{"compound": "beta-MnB(001) surface", "system": "6.1 Å slab", "method": "LDA", "remark": "doubtful: it includes the strain energy of another functional's geometry", "surface energy γ [J/m2]": 4.0}
{"compound": "Ni2In-type CoMnGe(11-20) surface", "system": "4.1 Å slab", "method": "GGA-PBE", "average nearest-neighbour interatomic distance [Å]": 2.476, "film thickness (nucleus to nucleus) [Å]": 2.452, "separation of the closest pair of atoms [Å]": 2.456}
{"compound": "WSeTe", "space_group": "P-3m1", "system": "2D sheet, 3-layer", "method": "LDA", "cleavage energy [J/m2]": 0.2}
{"compound": "Sn2CdHgBa4(10-10) surface", "space_group": "R-3m", "system": "3.5 Å slab", "method": "PET-MAD-S 1.6 (machine-learned potential)", "surface energy γ [J/m2]": 0.5}
{"compound": "orthorhombic MgSiN2", "space_group": "Pna21", "system": "(010) surface, 16.2 Å film", "method": "HSE06@PBE", "remark": "doubtful: the k-points may have missed a band edge, or a crossing of bands", "calculated electronic band gap [eV]": 4.4, "observed": "bulk MgSiN2 (Pna21): band gap = 5.6 eV (X-ray emission and absorption)"}
{"compound": "rutile VO2(100) surface", "space_group": "P4_2/mnm", "system": "11.3 Å slab", "method": "r²SCAN", "N(E) within ~0.2 eV of EF [states/eV per atom]": 0.597}
{"compound": "Ge2SSe", "space_group": "P2_1/m", "method": "rev-vdW-DF2", "electron band mass [m₀]": 0.25}
{"compound": "Al2Ga2InAs4P", "space_group": "Cm", "method": "MACE-MPA-0 (machine-learned potential)", "Voigt–Reuss–Hill shear modulus [GPa]": 32.37, "Hill-averaged Young's modulus [GPa]": 84.22, "Γ-point frequency of the computational cell's topmost phonon branch [cm⁻¹]": 391.0, "formation energy referenced to the Cm phases of InGa2Al2As5 and InGa2Al2P5 [meV atom⁻¹]": 4.164, "Poisson's ratio from the Hill-averaged bulk and shear moduli": 0.301, "empirically predicted hardness HV [GPa]": 4.888}
{"compound": "LaScY2O6", "space_group": "R3", "method": "LDA", "remark": "doubtful: it includes the strain energy of another functional's geometry", "formation enthalpy [eV per atom]": -3.8}
{"compound": "GaInSSe", "space_group": "P6_3mc", "system": "2D sheet, 2-layer", "method": "RPBE+D3", "remark": "doubtful", "ionisation energy [eV]": 5.7}
{"compound": "TaMo3Se8", "system": "neutral Se vacancy (site 2 of 4) in a sheet, 36-atom cell", "method": "r²SCAN", "vacuum work function [eV]": 5.5}
{"compound": "MgCaS2(10-10) surface", "space_group": "R-3m", "system": "5.6 Å slab", "method": "LDA", "calculated electronic band gap [eV]": 2.1}
{"compound": "Al2NiNb(100) surface", "space_group": "I-4m2", "system": "7.6 Å slab", "method": "GGA-PBEsol", "remark": "doubtful: it includes the strain energy of another functional's geometry", "surface energy γ [J/m2]": 2.0}
{"compound": "NbS2", "space_group": "P6_3/mmc", "system": "V(Nb)[0], simulation box of 24 atoms", "method": "optB86b-vdW", "N(E) within ~0.4 eV of EF [states/eV per atom]": 0.611}
{"compound": "Nb4Ta2AsP5", "space_group": "Cm", "method": "optB86b-vdW", "calculated E_LUMO − E_HOMO [eV]": 0.000}
{"compound": "Ti2Sc2O7", "space_group": "C2/m", "method": "LDA", "Γ-point frequency of the computational cell's topmost phonon branch [cm⁻¹]": 892.9}